single C adatom on uncoated GaN(10-10) / r2SCAN+rVV10 (remark: the adatom is metastable, as it's lower once it enters or rearranges the surface) / distance to the nearest N atom (at its lowest site): 1.19 Å / height above the clean surface's outermost atom (at its lowest site): 1.04 Å / Bader charge (at its lowest site): 0.83 e / magnitude of its Hirshfeld spin moment (at its lowest site): 0.00 μB
single Zn adatom on uncoated TiN(100) / r2SCAN+rVV10 (remark: the program warned about an electronic state) / distance to the nearest N atom (at its lowest site): 2.30 Å / height above the clean surface's outermost atom (at its lowest site): 2.25 Å / Bader charge (at its lowest site): -0.09 e / magnitude of its Hirshfeld spin moment (at its lowest site): 0.00 μB
isolated Si adatom on clean β-Si3N4(0001) / r2SCAN+rVV10 (remark: the surface is metastable, as it has a lower form) / distance to the nearest N atom (at the easiest hop's saddle): 1.77 Å / height above the clean surface's outermost atom (at the easiest hop's saddle): 0.60 Å / Bader charge (at the easiest hop's saddle): 1.24 e / magnitude of its Hirshfeld spin moment (at the easiest hop's saddle): 0.22 μB
a single Cu adatom on Cu(111) with a quarter monolayer of N / r2SCAN+rVV10 (remark: the added element's arrangement is assumed) / distance to the nearest N atom (at the easiest hop's saddle): 1.86 Å / height above the clean surface's outermost atom (at the easiest hop's saddle): 0.92 Å / Bader charge (at the easiest hop's saddle): 0.51 e / magnitude of its Hirshfeld spin moment (at the easiest hop's saddle): 0.00 μB